First-principles data

Bi₂Sb₂STe₂Se₃ (space group Pm, no. 6) by PBE0@PBE -> calculated band gap 1.1 eV
cadmium ferrite (CdFe₂O₄) (space group I4₁/amd, no. 141), Cr_Fe, 1 in every 8 substituted by DFT (PBEsol) (remark: doubtful: the moment doesn't fit the electron count, so bands are partly filled on this k-mesh) -> net spin magnetisation per cell 2.132 μ_B, maximum site-projected spin moment 3.725 μ_B
24R-silicon carbide by DFT (PBEsol) -> unit-cell parameter a 3.081 angstrom, unit-cell parameter c 60.44 angstrom; vs experiment: a = 3.073, c = 52.78 Å (21R (ccchcch stacking), hexagonal axes)
(001) rock salt scandium antimonide surface, 11.8 Å slab by PET-OMAD-S (machine-learned potential) -> surface formation energy 0.6 J/m^2
Ti2SiGe (space group Pmmm), neutral Ge vacancy, 32-atom cell, from the pure elements by r2SCAN meta-GGA (remark: doubtful: it includes the strain energy of another functional's geometry) -> formation enthalpy 2.1 eV
In2Ga2AlP5 (space group Imm2), (010) surface, 4.0 Å film by DFT-LDA -> ionization energy 5.6 eV
(110) NiPt₂Co surface (space group Pmmm, no. 47), 4.4 Å slab by MACE-MPA-0 (machine-learned potential) -> surface formation energy 1.7 J/m^2
Li2PtH4 (space group I4/mmm), neutral Pt vacancy, 28-atom cell, from the pure elements by DFT (PBEsol) -> formation enthalpy 2.8 eV
Rb2SiF6 (space group Fm-3m), (110) surface, 9.2 Å film by HSE06@PBE -> ionization energy 9.9 eV
NiPtCoFe (space group Pmmm, no. 47) by PW91 -> mean density of states in a window of roughly ±0.4 eV centred on EF 0.809 states/eV per atom, spin polarisation near the Fermi level -37.12 %, maximum site-projected spin moment 2.829 μ_B
Ni2GeSi (space group P21), (100) surface, 9.2 Å film by DFT (PBEsol) -> E_vac − EF 4.7 eV
SnPbS₂ (space group P2₁/m, no. 11) by rev-vdW-DF2 (remark: doubtful: the cells may differ in a second way, such as a distortion that only some of them made, so their differences needn't come from the stated change) -> average electron effective mass 0.20 mₑ
(110) Al₄W surface (space group I4/m, no. 87), 9.3 Å slab by BLYP -> mean density of states in a window of roughly ±0.2 eV centred on EF 0.481 states/eV per atom
cubic BaSnO3 (space group Pm-3m), V substituting for Sn, 25% V by DFT (PBE) -> net spin magnetisation per cell 1 μ_B, maximum site-projected spin moment 1.102 μ_B
CrReO4 (space group P-43m), N substituting for O, 6.25% N by r²SCAN+rVV10 -> net spin magnetisation per cell 19 μ_B, maximum site-projected spin moment 3.151 μ_B
L12 yttrium trialuminide (space group Pm3̄m, no. 221) by PET-MAD-S 1.6 (machine-learned potential) -> bulk modulus B 69 GPa